Q: What does r²SCAN give for polar orthorhombic (Pca21) ZrO$_2$ with Y on 12.5% of the cation sites and Nb on 12.5% of the cation sites (fully relaxed Zr$_{24}$Y$_4$Nb$_4$O$_{64}$ supercell, one special quasi-random structure) (remark: not checked against measurements)?
A: The computed bandgap (counting any defect levels) is 3.53 eV.

Task: estimate the PBEsol ΔSCF on r2SCAN+rVV10 geometries result for an F atom (bonded to C; F-C 1.38 Å; one of 2 alike) of intact adsorbed hexafluorobutadiene on bare (0001) surface of α-Al$_2$O$_3$ (0.73 nm⁻² coverage) (remark: not checked against measurements).
Answer: F 1s core-level shift relative to F bonded to C in gas-phase C$_4$F$_6$ (heavy-atom neighbor at 1.31 Å) -3.60 eV

Task: estimate the LAK on r2SCAN geometries result for a Ga atom (bonded to 4 O at 1.80 to 1.88 Å) in amorphous 1:4:1 indium-gallium-zinc oxide (undefected host, quenched structure no. 2) (remark: such values missed their lab check; a learned potential made the glass; the sign means little, as η is near 1).
Answer: nuclear quadrupole coupling constant C_Q of ⁷¹Ga 14.2 MHz

Task: estimate the optB88-vdW//rev-vdW-DF2 result for the formation of AlI$_2$* and CH$_3$CH(CH$_2$)CH$_3$* from Al(CH$_3$CH(CH$_2$)CH$_3$)I2* on the Al$_3$Ti(110) surface terminated by aluminum (remark: this method puts whole depositions too far uphill; an adsorbate has partly split).
Answer: Δ$_r$E for separately adsorbed species 0.25 eV

Task: estimate the B2GP-PLYP-D3(BJ)//ωB97X-D3(BJ) result for the gas-phase dissociation TeHMe → TeMe + H (remark: not checked against measurements).
Answer: BDE(0 K) 2.59 eV

Task: estimate the r²SCAN result for bulk SiGe (F-43m) in which 3.12% of the silicon sites are occupied by gallium (impurity density 7.3×10²⁰ cm⁻³) (ordered alloy supercell, periodic charge-neutral doping, pristine r2SCAN lattice constants) (remark: the same calculation in HSE06 missed its lab check).
Answer: relative change in the optical effective mass due to spin-orbit coupling for the undoped host at the same hole density in the rigid-band approximation 8 %

Task: estimate the optB88-vdW//rev-vdW-DF2 result for the elementary step Ta(NH)Cl$_4$* → Ta(NH)Cl$_3$* + Cl* on the N-terminated (10$\bar{1}$1) surface of ε-phase TaN (remark: the same calculation in rev-vdW-DF2 missed its lab check; a bond is so stretched that an adsorbate may be little more than its pieces; the path may not begin at the reactant's pose).
Answer: activation energy from the adsorbed reactant 0.07 eV

Q: What does B2GP-PLYP-D3(BJ)//ωB97X-D3(BJ) give for the gas-phase dissociation MoO(Me-amd)2 → Mo(Me-amd)2 + O (Me-amd: N,N'-dimethylacetamidinato) (remark: not checked against measurements)?
A: The BDE(0 K) is 7.27 eV.

Task: estimate the PBEsol + Boltzmann transport with a constant mean free path result for Sc3P2 (Pnma) (r2SCAN structure, axes b < a < c) (remark: not checked against measurements).
Answer: Δρ$_⊥$/ρ$_0$ (orbital, averaged over three axes, Bλ = 100 T·nm) 1.7 %, Δρ$_⊥$/ρ$_0$ (orbital, averaged over three axes, Bλ = 1000 T·nm) 51 %, orbital Δρ/ρ (B ∥ I, three-axis average, Bℓ = 100 T nm) 0.60 % and orbital Δρ/ρ (B ∥ I, three-axis average, Bℓ = 1000 T nm) 15 %

Q: What does DD-r2SCAN give for the N$_{i}$-N$_{i}$ associate in wurtzite GaN (#186) (global-minimum configuration found for each charge state) (remark: not checked against measurements)?
A: The charge-state transition level (1+/0) referenced to the VBM is 2.51 eV, the pressure derivative of the (+1/0) level position above the valence-band maximum is -1 meV/GPa and the d[E$_C$ − ε(+1/0)]/dP is 39 meV/GPa.

Task: estimate the HSE06 result for D022 Al$_3$Nb (#139) (TiAl3 prototype, Pearson symbol tI8) (remark: not checked against measurements).
Answer: ρλ along the a axis at constant λ 96.8 ×10⁻¹⁶ Ω m², c-axis ρ₀λ figure of merit in the constant-mean-free-path approximation 91.9 ×10⁻¹⁶ Ω m² and ρλ averaged over directions at constant λ 95.1 ×10⁻¹⁶ Ω m²

Q: What does transition-state theory on rev-vdW-DF2//r2SCAN+rVV10 give for the reaction N-H* + HfCpCl3 → N-Hf(C5H5)Cl2* + HCl (HfCpCl3 = trichloro(cyclopentadienyl)hafnium) at a full inhibitor layer of acetic acid (bound by AcOH + NH2* → C2H3O2* + NH3; 4.3 per nm²), less one molecule per cell, on non-crystalline Si$_3$N$_4$ with 4.3 surface NH$_2$ and 4.3 surface NH per square nanometer (surface cell area 1.16 nm², p = 10 Pa) (remark: not checked against measurements; its edge-sharing tetrahedra may be unusually reactive; one patch of a glass that a learned potential made; the slab has a lower form; with estimated vibrations)?
A: The Arrhenius activation energy of the surface reaction starting from the adsorbed state at 250 °C is 1.58 eV, the log10(k/s⁻¹) from the adsorbed state at 250 °C is -2.1 and the log10 of the reaction probability at 250 °C is -12.4.

Task: estimate the r2SCAN+rVV10 result for a single Cr adatom on Co(0001) (remark: this method missed its lab check on barriers; the saddle is unconfirmed; functionals disagree on its spin).
Answer: surface migration energy by the hopping mechanism, easiest direction 0.068 eV

Task: estimate the RPBE on r2SCAN+rVV10 geometries result for lone Y atom on a substrate-free h-BN monolayer with a four-atom hole left by taking out one N and its three nearest neighbours (remark: not checked against measurements; leaving the opening costs more; this method shows no barrier at that structure).
Answer: energy barrier for passing through the monolayer from the landing site -0.02 eV

Q: What does LDA give for (Sc, V) co-doped monoclinic ZrO$_2$ (P21/c) with 9.38% Sc and 9.38% V on the cation sites (fully relaxed Zr$_{26}$Sc$_3$V$_3$O$_{64}$ supercell, one special quasi-random structure) (remark: not checked against measurements)?
A: The average ion-clamped dielectric constant ε$_∞$ is 5.70.

Q: What does CCSD(T)//ωB97X-D3(BJ) give for gaseous CrI2 (name: chromium diiodide) (remark: not checked against measurements)?
A: The vertical ionization energy is 8.97 eV, the IP_ad (cation rearranges during geometry optimization) is 9.06 eV and the adiabatic EA is 2.96 eV.

Task: estimate the harmonic transition-state theory on optB88-vdW//rev-vdW-DF2 result for the surface reaction cyclo[CH$_2$CH$_2$CH$_2$CH$_2$CH$_2$](ads) → cyclo[CH$_2$CH$_2$CH$_2$CH$_2$CH](ads) + H(ads) on Ir(211) (remark: the same calculation in rev-vdW-DF2 missed its lab check on barriers).
Answer: base-10 logarithm of the forward reaction rate constant in s⁻¹ at 200 °C 7.9, base-10 logarithm of the forward reaction rate constant in s⁻¹ at 300 °C 8.5, base-10 logarithm of the forward reaction rate constant in s⁻¹ at 400 °C 9.0, log10 of the site-normalized backward rate constant in s⁻¹ at unit coverages, 300 °C 3.8 and log10 of the probability of reaction per surface impingement from the gas at 300 °C -0.5

Q: What does r²SCAN give for an O atom (bonded to 3 In at 2.06 to 2.18 Å) in underdense amorphous InGaZnO$_4$ of density 5.53 g/cm³ (undefected host, quenched structure no. 3) (remark: such values missed their lab check; a learned potential made the glass)?
A: The ¹⁷O quadrupole coupling constant (C_Q) is 4.09 MHz and the quadrupolar asymmetry parameter η$_Q$ is 0.39.

Q: What does ωB97X-D3(BJ) give for the gas-phase abstraction Ru(CH2CHCHCH2)(PhEt) + Cl → Ru(cyclo[C(CHCH3)CHCHCHCHCH])(CH2CHCHCH2) + HCl (PhEt: ethylbenzene)?
A: The Ru Hirshfeld charge (first product) is 0.33 e, the newly formed Cl–H bond distance in product 2 is 1.28 Å, the Cl-H Mayer BO (bond formed, product 2) is 0.99 and the net charge on Cl in the second product from Hirshfeld population analysis is -0.13 e.

Task: estimate the r²SCAN result for an O atom (bonded to 1 In and 3 Zn; 2.99 Å from the defect) at interstitial H (charge -1; as a hydroxyl; nearest metals Zn at 2.5 Å, Zn at 2.5 Å, Zn at 2.6 Å, Zn at 2.6 Å and In at 2.7 Å) in amorphous In-Zn-O with In:Zn = 1:2 (remark: such values missed their lab check; a learned potential made the glass; it may ionize in a larger cell; metals trap two of the electrons, and in HSE06 such forms are almost never as stable as charge +1).
Answer: ¹⁷O quadrupole coupling constant (C_Q) -1.61 MHz and quadrupolar asymmetry parameter η$_Q$ 0.61

Task: estimate the HISS result for an interstitial H atom close to the interface of HfO$_2$/SiO$_2$ with Si$_{0.5}$Ge$_{0.5}$(001) pseudomorphically strained to Si (3.0 Å into the amorphous SiO2 from interface 2, the first interface of SiO2 with HfO2, bonded to 1 O at charge +1, bonded to 1 Si at charge -1) (remark: one site in one model; shallow levels aren't counted).
Answer: lowest-energy charge state over the entire Si$_{0.5}$Ge$_{0.5}$ bandgap -1 e

Q: What does B2GP-PLYP-D3(BJ)//ωB97X-D3(BJ) give for the gas-phase dissociation GaMe(OAc) → Ga(OAc) + CH3 (remark: not checked against measurements)?
A: The BDE(0 K) is 1.03 eV.

Task: estimate the HISS + one-dimensional multiphonon theory with HSE06 coupling result for the Sb$_{Ge}$-v$_{Ge}$ associate in diamond-cubic Ge (#227) (μ$_{tot}$(q = -2) = 1 μB, μ$_{tot}$(q = -3) = 0 μB) (remark: other routes probably dominate; such values missed their lab check badly, and real capture can be far faster).
Answer: direct MPE electron capture cross section at 300 K (initial charge -2) 1e-17 cm²

Task: estimate the PBE0-D3(BJ) result for the gas-phase reaction Cd(NEt2)2 → CdH(NEt2) + EtN=CHMe (remark: not checked against measurements).
Answer: one-step activation enthalpy at 298 K 171.1 kJ mol⁻¹ and single-step entropy of the transition state relative to the reactants at 298 K and 1 bar -8 J/(mol K)

Task: estimate the RPBE on rescaled r2SCAN geometries result for a freestanding 1.17 nm thick membrane with (110) surface orientation, made of Au (#225) (number of atomic layers N = 8) (remark: this method missed its lab check on elements' work functions).
Answer: work function Φ 4.84 eV

Task: estimate the r²SCAN result for Zn on Si's site next to interstitial O in diamond cubic Si (Fd-3m) (in its lowest form at each charge) (remark: the pair may not be bound).
Answer: lowest principal value of the force dipole tensor at defect charge q = -2, Fermi level at the top of the valence band (positive when it dilates the crystal) 2.5 eV, intermediate principal value of the force dipole tensor (elastic dipole, positive for dilation of the crystal) in the -2 charge state, E$_F$ at the valence band top 2.6 eV and largest principal value of the elastic dipole tensor in charge state -2 with the Fermi level at the VBM (positive for lattice expansion) 16.2 eV

Q: What does harmonic transition-state theory on rev-vdW-DF2 give for the surface reaction MoO$_2$(NH)Br(ads) → MoO$_2$Br(ads) + NH(ads) on Mo/N-terminated β-Mo$_2$N(001) (remark: this method missed its lab check on barriers)?
A: The log10 of the site-normalized backward rate constant in s⁻¹ at unit coverages, 300 °C is 4.1.

Task: estimate the PBEsol + a wind-force scattering model result for the hop of a single Rh impurity into an adjacent Ag vacancy in Ag (#225) (jump vector (0, 0.5, 0.5) in fractional coordinates, jump length 2.9 Å) (remark: the same calculation in r2SCAN missed its lab check).
Answer: electromigration wind-force coefficient K, Z*$_{wind}$ × ρ, with j parallel to the jump vector (negative = force in the direction of electron flow) -349 μΩ-cm

Q: What does r2SCAN+rVV10 give for the etch step (*O)3SiF + HCl(g) + NH3(g) → (*O)2SiClF + *OH + NH3(g) (HCl breaking the Si-O back bond, with NH3 as the proton's relay) on single-silanol-terminated (101) surface of α-cristobalite SiO$_2$ with a hydroxyl density of 4.9 nm⁻² (1.63 nm² supercell)?
A: The energy of the highest occupied state of the initial slab, referenced to vacuum is -8.21 eV, the E$_{LUMO}$ (slab, before reaction, vs. vacuum) is -1.53 eV, the highest occupied energy level of the slab relative to vacuum after the reaction step and removal of any gaseous product is -8.15 eV and the lowest unoccupied orbital energy ε$_{LUMO}$ of the slab relative to E$_{vac}$ (post-step, any volatile product removed) is -1.58 eV.

Q: What does r2SCAN+rVV10 give for the reaction Si-O + HCl → Si-Cl + H-O of one molecule with one Si-O bond in amorphous Si2N2O (at one 1.6 Å bond picked as typical, with the attacked Si bonded to 3 O and 1 N, and the leaving O to 2 Si at an angle of 145° to the bond, with the molecule beside it, before it reacts) (remark: a learned potential made the glass)?
A: The atoms-in-molecules (AIM) charge on the Si undergoing attack is 3.22 e, the Bader charge of the leaving oxygen is -1.65 e, the Bader charge of the molecule-derived Cl is -0.39 e and the transferred-H Bader charge is 0.33 e.

Q: What does r2SCAN+rVV10 give for P42/nmc-phase ZrO$_2$ whose cation sites are 6.25% Sc and whose O sites are 1.56% vacant, the vacancies compensating the dopant (lattice-matched to the polar phase's (111) plane under -2% biaxial strain, own minimum-energy orientation, cation disorder from a single Zr$_{30}$Sc$_2$O$_{63}$ SQS) (remark: this method missed its lab check)?
A: The relative energy (polar Pca2_1 film = 0) is -13.6 meV per formula unit.

Q: What does PBEsol give for polar orthorhombic (Pca21) ZrO2 with Ce on 6.25% of the cation sites ((111) film at -2% biaxial strain, one quasi-random Zr30Ce2O64 cell, uniform polarization reversal with oxygen crossing the cation planes, through Pbcm) (remark: the same calculation in r2SCAN+rVV10 missed its lab check; real films switch at far lower fields)?
A: The intrinsic E$_c$ from the steepest slope of the path (forward) is 14.7 MV/cm and the ideal coercive field from the steepest point of the switching energy profile, backward is 13.9 MV/cm.